Computed values

[r²SCAN] CrMnRh6 (P-6m2): a = 5.416 Å, c-axis lattice parameter = 4.302 Å
[r²SCAN+rVV10] PdScP (Pnma), neutral antisite Pd on the Sc sublattice, 24-atom cell, from the pure elements: formation enthalpy = 3.5 eV
[SCAN+rVV10] ordered Ba1.5Ca0.5LaNbO6 (Pm) (remark: doubtful): average electron effective mass = 1.04 m_e
[PBEsol] HfSn2Se6 (P-31m), sheet, 2 layers: ionization potential (IP) = 6.1 eV
[HSE06] Rh3CuZn2 (Cmmm), (010) surface, 18.9 Å film: density of electronic states g(E) within roughly 0.2 eV on either side of the Fermi level = 0.492 states/eV per atom
[mBEEF] Na2ZrSe3 (C2/m), (010) surface, 6.0 Å film (remark: doubtful: it includes the strain energy of another functional's geometry): surface energy per unit area = 0.8 J/m2
[vdW-DF2] BaRuIrGe2 (I-4m2), (100) surface, 12.8 Å film: density of electronic states g(E) within roughly 0.2 eV on either side of the Fermi level = 0.511 states/eV per atom
[r²SCAN] Sn2Pb3S3Se2 (Cm), Sb substitutional on Se (next to 6 Pb), 1 in 6 (remark: doubtful: the cells may differ in a second way, such as a distortion that only some of them made, so their differences needn't come from the stated change): a = 7.363 Å, b = 4.250 Å, c-axis lattice parameter = 17.60 Å, lattice volume change on a per-atom basis = 1.171 %